Computed values

the gas-phase dissociation ZrCl2(NH2)2 → ZrCl2(NH2) + NH2 was studied in B2GP-PLYP-D3(BJ)//ωB97X-D3(BJ) (remark: not checked against measurements), where its bond dissociation energy at 0 K equals 4.25 eV.
the gas-phase dissociation ZrCl3(SMe) → ZrCl3 + SMe was studied in ωB97M-V//ωB97X-D3(BJ) (remark: not checked against measurements), where its bond dissociation energy at 0 K equals 3.51 eV.
Within B2GP-PLYP-D3(BJ)//ωB97X-D3(BJ), the gas-phase dissociation MoCl2(CO) → MoCl(CO) + Cl (remark: not checked against measurements; a ground state's spin is unsure) is found to have a bond dissociation energy at 0 K of 3.55 eV.
Within CCSD(T)//ωB97X-D3(BJ), the gas-phase dissociation AlH2Ph → AlHPh + H (remark: not checked against measurements) is found to have a bond dissociation energy at 0 K of 3.64 eV.
the gas-phase dissociation SiMe2(OSiH3) → SiMe2 + SiH3O was studied in r²SCAN-D4//ωB97X-D3(BJ) (remark: not checked against measurements), where its bond dissociation energy at 0 K equals 4.66 eV.
the gas-phase dissociation TeCl(OMe) → TeCl + OCH3 was studied in ωB97M-V//ωB97X-D3(BJ) (remark: not checked against measurements), where its bond dissociation energy at 0 K equals 2.13 eV.
Within r²SCAN-D4//ωB97X-D3(BJ), the gas-phase dissociation Si(NEt2)(OMe)2 → Si(OMe)2 + NEt2 (remark: not checked against measurements) is found to have a bond dissociation energy at 0 K of 1.95 eV.
Within CCSD(T)//ωB97X-D3(BJ), the gas-phase dissociation Ti(NH2)(NMe2) → Ti(NH2) + NMe2 (remark: not checked against measurements; a structure keeps a stray imaginary mode) is found to have a bond dissociation energy at 0 K of 3.81 eV.
the gas-phase dissociation MoO2Cl(OtBu) → MoO2Cl + OtBu was studied in ωB97M-V//ωB97X-D3(BJ) (remark: not checked against measurements), where its bond dissociation energy at 0 K equals 4.26 eV.
the vapor-phase elimination of atomic I from AsI2 to give AsI was studied in ωB97M-V//ωB97X-D3(BJ) (remark: not checked against measurements), where its bond dissociation energy at 0 K equals 1.88 eV.
Within ωB97M-V//ωB97X-D3(BJ), the gas-phase dissociation Ta(OMe)5 → Ta(OMe)4 + OCH3 (remark: not checked against measurements) is found to have a bond dissociation energy at 0 K of 4.39 eV.
Within r²SCAN-D4//ωB97X-D3(BJ), the gas-phase dissociation BH2(NMe3) → BH2 + NMe3 (remark: not checked against measurements) is found to have a bond dissociation energy at 0 K of 1.75 eV.
Within B2GP-PLYP-D3(BJ)//ωB97X-D3(BJ), the gas-phase dissociation Zr(vinyl)(OMe)3 → Zr(vinyl)(OMe)2 + OCH3 (remark: not checked against measurements) is found to have a bond dissociation energy at 0 K of 5.03 eV.
Within PBE0-D3(BJ)//ωB97X-D3(BJ), the removal of CO from gaseous Ir(SiH3)(CO)3 to leave Ir(SiH3)(CO)2 (remark: not checked against measurements) is found to have a bond dissociation energy at 0 K of 1.90 eV.
the vapor-phase elimination of atomic F from CoH2F to give CoH2 was studied in r²SCAN-D4//ωB97X-D3(BJ) (remark: not checked against measurements; a ground state's spin is unsure; a species has a lower, rearranged form), where its bond dissociation energy at 0 K equals 3.77 eV.
Within B2GP-PLYP-D3(BJ)//ωB97X-D3(BJ), the vapor-phase elimination of atomic Cl from SiHClBr2 to give SiHBr2 (remark: not checked against measurements) is found to have a bond dissociation energy at 0 K of 4.54 eV.
the vapor-phase elimination of atomic H from CHFI to give CFI was studied in B2GP-PLYP-D3(BJ)//ωB97X-D3(BJ) (remark: not checked against measurements), where its bond dissociation energy at 0 K equals 3.39 eV.
Within PBE0-D3(BJ)//ωB97X-D3(BJ), the removal of SH from gaseous AlCl(SH) to leave AlCl (remark: not checked against measurements) is found to have a bond dissociation energy at 0 K of 2.15 eV.
Within r²SCAN-D4//ωB97X-D3(BJ), the removal of NH2 from gaseous SnCl2(NH2) to leave SnCl2 (remark: not checked against measurements) is found to have a bond dissociation energy at 0 K of 1.31 eV.
Within PBE0-D3(BJ)//ωB97X-D3(BJ), the gas-phase dissociation TiF4(NMe3) → TiF4 + NMe3 (remark: not checked against measurements) is found to have a bond dissociation energy at 0 K of 0.90 eV.
the gas-phase dissociation Ir(EtCp)(cod) → Ir(EtCp) + cod (cod: 1,5-cyclooctadiene) was studied in B2GP-PLYP-D3(BJ)//ωB97X-D3(BJ) (remark: not checked against measurements), where its bond dissociation energy at 0 K equals 5.67 eV.
the gas-phase dissociation HtBu-amd → (CH3)3CNHC(CH2)NC(CH3)3 + H (parent molecule: N,N'-di-tert-butylacetamidine) was studied in r²SCAN-D4//ωB97X-D3(BJ) (remark: not checked against measurements), where its bond dissociation energy at 0 K equals 3.85 eV.
Within B2GP-PLYP-D3(BJ)//ωB97X-D3(BJ), the removal of CO from gaseous TiF4(CO) to leave TiF4 (remark: not checked against measurements) is found to have a bond dissociation energy at 0 K of 0.15 eV.
Within B2GP-PLYP-D3(BJ)//ωB97X-D3(BJ), the removal of NO from gaseous Co(CO)2(NO)(OH2) to leave Co(CO)2(OH2) (remark: not checked against measurements; spin-contaminated) is found to have a bond dissociation energy at 0 K of 2.06 eV.